Computed values

Within DFT-PBEsol, a (100)-oriented film of TiPd2Sn (~8 Å thick ({110} of the parent tetragonal lattice), outermost Pd replaced by Pt) is found to have a work function of 4.49 eV.

The (10-11) surface of RuPt2Al4 (R-3m, No. 166) (t_film = 10.8 Å) was studied in HSE12s+SOC, where its work function equals 4.41 eV.

A (100)-oriented film of TaW4Mo4 (thickness ≈ 10 Å, indices referred to the ordered cell, Cr substituted for the outermost Mo) was studied in DFT-r2SCAN, where its work function equals 3.87 eV.

A (110)-oriented film of Nb2IrPd (thickness ≈ 8 Å, Ta substituted for the outermost Nb) was studied in DFT-r2SCAN, where its work function equals 4.33 eV.

The (001) surface of MnFe4 (I4/mmm, No. 139) (t_film = 7.0 Å) was studied in PBEsol+SOC, where its work function equals 4.04 eV.

The (11-20) surface of Ti4CP2N (P-3m1, No. 164) (t_film = 7.8 Å) was studied in DFT (LDA), where its work function equals 4.09 eV.

Within DFT-PBEsol, the (010) surface of Nb2Te3 (P2_1/m, No. 11) (t_film = 7.2 Å) is found to have a work function of 4.81 eV.

Within HISS, the (101) surface of Ti4CoGe3 (I4/mcm, No. 140) (t_film = 6.6 Å) is found to have a work function of 3.80 eV.